{"compound": "LaBiAl2O6", "space_group": "P4/mmm", "method": "SevenNet-l3i5 (machine-learned potential)", "K0 [GPa]": 205}
{"compound": "Cs3Cl2Br", "space_group": "Immm", "system": "-2.4% uniaxial strain along [100]", "method": "HSE06 hybrid DFT", "calculated lowest direct bandgap [eV]": 5.825}
{"compound": "CsBa2AsBr2", "space_group": "P-6m2", "system": "biaxially strained by +1.5% in the (0001) plane", "method": "GGA-PBE", "a-axis lattice constant [angstrom]": 4.790, "length of lattice vector c [angstrom]": 13.02, "ρ [g cm⁻³]": 4.125, "mean nearest-neighbour distance [angstrom]": 3.465, "shortest As–X distance (X in the first shell) [angstrom]": 3.311, "maximum distance from As to its first-shell neighbors [angstrom]": 3.311}
{"compound": "SnReSe2Te2", "space_group": "Pm", "system": "1.5 GPa", "method": "r2SCAN meta-GGA", "calculated E_gap [eV]": 0.0}
{"compound": "BaSrIrO4", "space_group": "I4mm", "method": "r2SCAN meta-GGA", "volume [Å³ per atom]": 15}
{"compound": "colquiriite-type LiCaCrF6", "system": "strained +4.5% in shear between [1-100] and [0001]", "method": "GGA-PBEsol", "net spin moment [μB/atom]": 0.3}
{"compound": "ordered Si0.5Ge0.125Sn0.375", "space_group": "Cm", "method": "PET-OMat-S (machine-learned potential)", "Hill-averaged shear modulus GH [GPa]": 37.42, "aggregate Young's modulus Y (VRH) [GPa]": 91.96}
{"compound": "PdPt3Ge2Si2", "space_group": "Pm", "method": "MACE-MPA-0 (machine-learned potential)", "remark": "without LO-TO splitting", "highest Γ-point phonon frequency [1/cm]": 339}